DFT results

formula & symmetry & case & functional & remark & result \\
\hline
gas-phase dissociative electron attachment e⁻ + Hf(NH2)3(NMe2) → Hf(NH2)2(NMe2)⁻ + NH2 & - & - & B2GP-PLYP-D3(BJ)//ωB97X-D3(BJ) & not checked against measurements & thermodynamic threshold (T = 0 K) 4.28 eV \\
the reaction CH3CO* + O* → CH2CO* + OH* on Co(0001) & - & - & optB88-vdW//rev-vdW-DF2 & the same calculation in rev-vdW-DF2 missed its lab check & E$_{a}$ relative to separately adsorbed reactants 1.22 eV \\
HfZrO$_{4}$ & Cmmm, orthorhombic & gold incorporated on the hafnium sublattice, with the pure elements as reservoirs & HSE06 & a hybrid suits this metal reservoir poorly; not checked against measurements & midgap formation energy 11.86 eV; favored charge state for the Fermi level at the gap center -1 e; charge-state +1 formation energy (E$_{F}$ at the VB maximum) 11.07 eV; charge-state -1 formation energy (E$_{F}$ at the VB maximum) 14.52 eV; charge-state -2 formation energy (E$_{F}$ at the VB maximum) 17.28 eV; charge-state -3 formation energy (E$_{F}$ at the VB maximum) 20.72 eV \\
fluorinated wurtzite ZnO (10-10) surface with an F coverage of 11.9 nm⁻² & - & reaction Zn(SCH3)* + F* → Zn vacancy + ZnF(SCH3)(g) at a top Zn atom (originally bonded to 4 F and 1 O), 1.34 nm² cell & r2SCAN+rVV10 & not checked against measurements; the surface is metastable, as it has a lower form & desorption energy (E$_{des}$) of the etch product 3.14 eV \\
fluorinated β-Ga$_{2}$O$_{3}$(010) with 11.6 F/nm² & - & reaction Ga* + 3 F* + CH3OH(g) → Ga vacancy + GaF2(OCH3)(g) + HF(g) at a top Ga atom (originally bonded to 3 F and 2 O), 1.37 nm² cell & RPBE//r2SCAN+rVV10 & r2SCAN+rVV10 missed its lab check on which materials etch; the surface is metastable, as it has a lower form & total reaction energy per atom removed 2.46 eV \\
splitting of SiFCH$_{3}$* into CH$_{3}$* and SiF* on the NiSi$_{2}$(111) surface with silicon as the outermost layer & - & - & harmonic transition-state theory on rev-vdW-DF2 & this method missed its lab check on barriers & base-10 logarithm of the forward reaction rate constant in s⁻¹ at 200 °C -0.3; base-10 logarithm of the forward reaction rate constant in s⁻¹ at 300 °C 1.9; base-10 logarithm of the forward reaction rate constant in s⁻¹ at 400 °C 3.5; log10 of the site-normalized backward rate constant in s⁻¹ at unit coverages, 300 °C 0.8 \\
acid dissociation [VOCl$_{2}$(OH)(H$_{2}$O)$_{2}$] ⇌ [VO$_{2}$Cl$_{2}$]⁻ + H⁺ + 2 H$_{2}$O in water & - & - & ωB97M-V/SMD//B3LYP-D4 with no outer waters and a literature proton hydration energy & this method missed its lab check; the method's mean absolute error on like measurements is 4.1 log units & dissociation constant (pKa, 25 °C) -9.6; standard Gibbs free energy change for the reaction at 25 °C -54.6 kJ/mol \\
pristine NiSi(010) in the Pnma setting with b as the smallest lattice parameter & - & Al atom (in C3H10AlN; bonded to H and N, and to Ni and Si of the surface) of reacted AlH3(NMe3) (split into C3H11AlN (on Ni and Si) and H (on Si)), coverage 0.89 per nm² & r2SCAN on r2SCAN+rVV10 geometries & the thin slab distorts; the surface is metastable, as it has a lower form; other products may be lower & Al Bader charge (ground state) 2.09 e; q$_{Bader}$(Al) with the core hole (hole charge included) 0.99 e; number of electrons gained by the adsorbate on core-hole formation from Bader analysis, which overestimates the charge transfer 1.91 \\
gas-phase reaction CoCp(CO) + HOSiH2OSiH2OH → CoH(OSiH2OSiH2OH)Cp(CO) & - & second reactant: a molecular model of a pair of neighbouring silanols; surface modeled: silica & transition-state theory with Eckart tunneling on r2SCAN-D4//ωB97X-D3(BJ) & not checked against measurements; a proton relay through the neighboring OH wasn't searched, and can be far lower; needs a change of spin, so may be far slower & log10 of the HPL rate coefficient (cm³ molecule⁻¹ s⁻¹) on the singlet PES at 100 °C -21.1; log10 of the HPL rate coefficient (cm³ molecule⁻¹ s⁻¹) on the singlet PES at 200 °C -20.3; log10 of the HPL rate coefficient (cm³ molecule⁻¹ s⁻¹) on the singlet PES at 300 °C -19.8; log10 of the HPL rate coefficient (cm³ molecule⁻¹ s⁻¹) on the singlet PES at 400 °C -19.4 \\
gas-phase dissociative electron attachment e⁻ + CH2=C=CH2 → CH2C≡CH⁻ + H & - & parent molecule: allene & ωB97M-V//ωB97X-D3(BJ) & not checked against measurements & thermodynamic threshold (T = 0 K) 2.95 eV \\
amorphous In-Zn-O with In:Zn = 1:1 & - & O atom (bonded to 3 In and 1 Zn at 2.11 to 2.30 Å), defect-free, quenched sample 2 & HSE06 on r2SCAN geometries & such values missed their lab check; a learned potential made the glass & ¹⁷O NMR quadrupolar coupling parameter C_Q 2.83 MHz \\
amorphous 1:3:2 indium-gallium-zinc oxide & - & O atom (bonded to 1 In, 2 Ga and 1 Zn; 3.31 Å from the defect) at an O vacancy holding one H (charge -1; as H on metal; the missing O was bonded to 2 Ga and 1 Zn; nearest metals Zn at 1.2 Å, Ga at 1.8 Å, Ga at 2.2 Å, Zn at 3.1 Å and Zn at 3.6 Å) & HSE06 on r2SCAN geometries & such values missed their lab check; a learned potential made the glass; metals trap two of the electrons, and in HSE06 such forms are almost never as stable as charge +1; includes a lasting rearrangement of the glass & ¹⁷O NMR quadrupolar coupling parameter C_Q 2.97 MHz \\
amorphous SiO2 with 4.1 OH per nm² & - & reaction [CH3O3S]* + MoO2Cl2 → Cl* + [CH3O3S]MoO2Cl at a full inhibitor layer of methanesulfonic acid (bound by MeSO3H + OH* → CH3SO3* + H2O; 3.4 per nm²), less one molecule per cell,, 1.45 nm² cell, gas at 10 Pa & transition-state theory on ωB97M-V//r2SCAN+rVV10 & not checked against measurements; one patch of a glass that a learned potential made; the slab has a lower form; with estimated vibrations & lg(k/s⁻¹) for the reaction starting from the adsorbed state, 400 °C 1.3 \\
the reaction MoHI3* → MoI3* + H* on Mo(110) & - & - & harmonic transition-state theory on optB88-vdW//rev-vdW-DF2 & the same calculation in rev-vdW-DF2 missed its lab check on barriers; a bond is so stretched that an adsorbate may be little more than its pieces & log10 of the site-normalized backward rate constant in s⁻¹ at unit coverages, 300 °C 9.5 \\
Si-site B at the commensurate tetragonal WSi$_{2}$(110)/TiN(111) heterointerface, N-terminated on the TiN side & - & one solute atom per 0.71 nm², matched at 4:9 surface cells, rotated by 0.2°, TiN strained by 1.2% and 0.4% & r²SCAN & not checked against measurements; an idealized interface, with no sites tried inside the TiN & energy of segregation to the TiN free surface created by fracture, from a substitutional site in bulk WSi$_{2}$ (negative if exothermic) 1.12 eV \\
Si(100)-(2×1) with one OH and one H coadsorbed on each dimer in a non-alternating arrangement along the row & - & C atom (in C5H2F6O2; bonded to 2 C and O) of reacted hexafluoroacetylacetone (enol) (inserted into a surface Si-Si bond), coverage 0.85 per nm² & PBEsol ΔSCF on r2SCAN+rVV10 geometries & its lab check passed, but had no case like this; other products may be lower; less sure, as electrons probably drifted into a level that the hole pulls down & binding energy E$_{b}$ of the carbon 1s level with respect to the vacuum level of the surface without adsorbates (calibrated to one measured line) 291.27 eV \\
B20 CoSi(001)/TiN(111) CSL heterointerface (N-terminated TiN) with interstitial C & - & one solute atom per 1.15 nm², matched at 6:15 surface cells, rotated by 0°, TiN strained by 1.5% and -2.4% & r²SCAN & not checked against measurements; an idealized interface, with no sites tried inside the TiN; may not be fully relaxed; the host has moments that may be an artifact; the interface was relaxed in a higher electronic state & free surface segregation energy, bulk CoSi interstitial site → CoSi fracture surface (negative when surface-bound) -2.75 eV \\
one boron atom incorporated on the silicon sublattice of ScSi at 2.1 Å below the scandium-terminated (010) face & - & axes c < a < b & r2SCAN+rVV10 on rescaled rev-vdW-DF2 geometries & the same calculation in rev-vdW-DF2 missed its lab check on pure metals; run without spin, though it may be magnetic & substitution energy of B for Si (B referenced to gas-phase BH$_{3}$ minus 3/2 H$_{2}$, Si to solid Si) -0.07 eV \\
Re$_{2}$C & P6$_{3}$/mmc, hexagonal & - & r²SCAN & not checked against measurements & λ$_{ep}$ 0.260; λ$_{tr}$ (∥ a) 0.294; transport electron-phonon coupling strength λ$_{tr}$ for current along c 0.298; ω$_{ln}$ (log-averaged phonon frequency) 30.8 meV \\
a-HfSiO$_{4}$ & - & reaction Si-O + H2O → Si-OH + H-O of one molecule with one Si-O bond, lowest found in a search over such bonds & PBE0-D3(BJ) on r2SCAN+rVV10 geometries & barely checked against measurements; a learned potential made the glass; probably about 0.2 eV too low, to judge by coupled cluster on molecules; the search is unsure in glasses with a metal; the attacked bond doesn't fully break & E(TS) − E(free molecule) − E(empty glass) -0.33 eV \\
amorphous 5:1:3 indium-gallium-zinc oxide & - & O atom (bonded to 3 In and 1 Zn; 3.23 Å from the defect) at an O vacancy (charge 0; the missing O was bonded to 4 In; nearest metals In at 1.7 Å, In at 1.9 Å, In at 2.1 Å, In at 2.6 Å and Zn at 3.2 Å) & r²SCAN & not checked against measurements; a learned potential made the glass; it may ionize in a larger cell; with the core hole its sign may differ & initial-state contribution to the O 1s binding energy shift from the average over O atoms in the defect-free film 0.01 eV; initial-state O 1s core-level binding energy shift relative to the same atom in the defect-free structure -0.15 eV \\
InGaZnO$_{4}$ in a low-density amorphous state at 5.53 g/cm³ & - & Zn atom (bonded to 4 O; 3.32 Å from the defect) at an O vacancy (charge 0; the missing O was bonded to 1 In and 2 Ga; nearest metals Ga at 1.5 Å, In at 1.7 Å, Ga at 2.5 Å, Zn at 3.3 Å and In at 3.4 Å) & LAK on r2SCAN geometries & such values missed their lab check; a learned potential made the glass & QCC C_Q for Zn-67 21.1 MHz \\
wet-etch step in which aqueous OH⁻ cleaves the Ge-H bond of the Ge cluster model GeH(GeH$_{3}$)$_{2}$-H & - & 2 further explicit waters, etchant at 1 mol/L, associative path & PBE0-D3(BJ)/SMD//B3LYP-D4 & this method missed its lab check; the change with temperature is unreliable; rough, as its top isn't a saddle; ωB97M-V's barriers for Ge and SiGe are far above those from measured etch rates & log10 of the pseudo-first-order Eyring rate constant per bond in s⁻¹ at 80 °C and 1 mol/L etchant -5.2 \\
the gas-phase dissociative electron attachment e⁻ + BrF4 → BrF3⁻ + F & - & - & B2GP-PLYP-D3(BJ)//ωB97X-D3(BJ) & not checked against measurements & thermodynamic threshold (T = 0 K) -2.25 eV \\